Simulation summary

Calculations on neutral antisite hafnium on the rhodium sublattice (Hf_Rh) in HfRh2Ga (space group #123) (periodic cell with 32 atoms) with r2SCAN yield a mean outward shift of the defect site's first shell of neighbours of 0.054 Å and a largest shift of a host atom of 0.088 Å.
With r2SCAN+D4, we obtain for a two-dimensional (2D) nanosheet of In3Ga3SeTe5 (space group #8) (1 monolayer) a cleavage energy of 0.21 J/m2.
Calculations on a neutral native gallium interstitial (Ga_i) in BaGaP2O8 (space group #147) (36-atom supercell, referenced to the pure elements) with r2SCAN+D3(BJ)-ATM+SOC yield a formation energy of -6.74 eV.
With PBEsol, we obtain for a neutral He interstitial in Ti2VB2 (space group P4/mbm) (30-atom cell) a density of states within about 0.4 eV of the Fermi level of 0.783 states/eV per atom.
With HSE06+D3, we obtain for a two-dimensional (2D) nanosheet of Hf2ZrS3Se3 (space group #157) (2-layer slab) a mean distance to the nearest neighbour of 2.580 Å, a height between the outermost atoms of 9.223 Å and a mean spacing of the layers of 6.231 Å.
With PBEsol, we obtain for Ti2CuAl (001) (space group #11) (22.5 Å slab) a surface energy of 2.54 J/m2.
Calculations on L12 VIr3 (311) (3.4 Å slab) with PBEsol yield a density of states within about 0.2 eV of the Fermi level of 1.458 states/eV per atom.
Calculations on Cu substituting for Ag in SrAg2Al3 (space group P6/mmm) (1 in 12) with OFR2 yield a density of states within about 0.4 eV of the Fermi level of 0.284 states/eV per atom.
Calculations on VSi2 (space group I4/mmm) with r2SCAN yield a lattice constant a of 3.119 Å and a lattice constant c of 7.746 Å.
Calculations on Cd2HgS2Se (100) (space group #36) (18.9 Å slab) with vdW-DF3-opt2 yield a calculated smallest direct gap of 0.701 eV.
With HSE06, we obtain for Sc2AlN (space group #194) a density of states within about 0.4 eV of the Fermi level of 0.407 states/eV per atom, a shear modulus (Hill average) of 87.16 GPa, a Young's modulus (Hill average) of 209.1 GPa, an elastic constant C11 of 233.0 GPa, an elastic constant C12 of 60.32 GPa and an elastic constant C13 of 53.31 GPa.
Calculations on a neutral Sn interstitial in ZrTaSn2S8 (space group P2/m) (24-atom cell) with HSE06+D3(BJ) yield a density of states within about 0.4 eV of the Fermi level of 0.191 states/eV per atom.
With LDA, we obtain for the (110) surface of Zr2Co2Sn (space group Cmmm) (14.9 Å film) a work function of 3.76 eV.
With r2SCAN, we obtain for phosphorus replacing sulfur (P_S) (6-fold site) in RbKAu2S2 (space group #38) (1 in every 8 substituted) a substitution energy of 1.61 eV.
Calculations on calcium replacing tin (Ca_Sn) in chalcopyrite cadmium tin diphosphide (1 in every 10 substituted) with HSE06 (remark: doubtful) yield a net spin moment of the cell of 0.250 μB and a largest spin moment on one atom of 0.016 μB.
With PBE0@PBE, we obtain for a two-dimensional (2D) nanosheet of bismuth(III) bromide (space group #14) (2-layer slab) a calculated band gap of 4.36 eV.
With HSE06, we obtain for Ge2Si3 (001) (space group #15) (15.5 Å layer with hydrogen surface passivation) a distance between the film's outermost nuclei other than H of 14.91 Å and a shortest distance between two atoms other than H of 2.333 Å.
Calculations on Ta3Au2 (space group #139) with HSE03 yield a density of states within about 0.2 eV of the Fermi level of 0.506 states/eV per atom.
Calculations on lead replacing silver (Pb_Ag) in Ba2AgO3 (space group #71) (20% Pb-doped) with PBEsol yield a density of states within about 0.4 eV of the Fermi level of 0.126 states/eV per atom.
With PBEsol, we obtain for AuAlS2 (110) (space group #13) (6.3 Å slab) an ionization energy of 6.53 eV.
With r2SCAN+D3(BJ), we obtain for Au substituting for Pd in PdAl2 (space group Pnma) (1 in 8) a density of states within about 0.4 eV of the Fermi level of 0.213 states/eV per atom.
Calculations on the (001) surface of ScIrO4 (space group P21/c) (3.5 Å film) with r2SCAN+rVV10 yield a surface energy of 1.35 J/m2.
Calculations on a neutral Ni-on-Ru antisite in RuNi6Cu (space group P4/mmm) (32-atom cell) with vdW-DF2 yield a density of states within about 0.4 eV of the Fermi level of 1.510 states/eV per atom, a spin polarisation near the Fermi level of -16.81 %, a net spin moment of the cell of 8.056 μB and a largest spin moment on one atom of 0.575 μB.
With rVV10, we obtain for MgRh4Ge6 (space group #121) a density of states within about 0.4 eV of the Fermi level of 0.243 states/eV per atom.